Calculated properties

formula & space group & case & functional & remark & result \\
\hline
YCo3Ga2 & P6/mmm & neutral Ga interstitial, 36-atom cell & PBEsol & - & density of electronic states g(E) within roughly 0.4 eV on either side of the Fermi level 1.039 states/eV per atom \\
ordered CaZn2Ga1.5Al0.5 & P-4m2 & Zn-site Li (site 2 of 3), sublattice concentration 1/16 & HSE06 & - & ΔE_sub 0.26 eV \\
Ga2Pd3Ba & P6/mmm & Ga-site Cd, sublattice concentration 1/12 & PBEsol & - & ΔE_sub 0.76 eV \\
Ru2CoCuAl4 & P4mm & (110) surface, 8.4 Å film & r²SCAN & - & magnetic moment per atom 0.08 μ_B/atom \\
Hf2CoN2 & I4/mmm & (001) surface, 5.8 Å film & r²SCAN & doubtful & electron work function 3.38 eV \\
Mn4MoV5 (1 0 1) surface & P4/mmm & 11.3 Å thick layer & OFR2 & - & theoretical energy band gap 0.00 eV \\
MoV & Fd-3m & neutral Mo vacancy, cell size N_atoms = 32 & r²SCAN & - & average displacement of first-nearest-neighbor atoms away from the defect site -0.083 angstrom; max. displacement of host atoms 0.087 angstrom \\
In5Ir2 & - & (001) slab, ~11 Å thick & optPBE-vdW & - & density of electronic states g(E) within roughly 0.2 eV on either side of the Fermi level 0.405 states/eV per atom \\
CuPS3 & P4_2/mnm & P-site Si, sublattice concentration 1/8 & r²SCAN & - & ΔE_sub -1.12 eV \\
Sn2Mn3 & - & (10-11) slab, around 9 angstroms thick, outermost tin swapped out for gallium & r²SCAN & doubtful: the result may owe much to the strain of another method's geometry & density of electronic states g(E) within roughly 0.2 eV on either side of the Fermi level 0.786 states/eV per atom; near-EF spin polarization -14.27 %; max. atomic spin moment ms 3.439 μ_B \\
Rb2AsP2 & Fmmm & neutral P vacancy, 30-atom cell & MS1 & - & total magnetic moment per cell 1.004 μ_B; max. atomic spin moment ms 0.153 μ_B \\
TiIrO4 & I41md & - & HSE06 & doubtful: it includes the strain energy of another functional's geometry & heat of formation -1.90 eV atom⁻¹ \\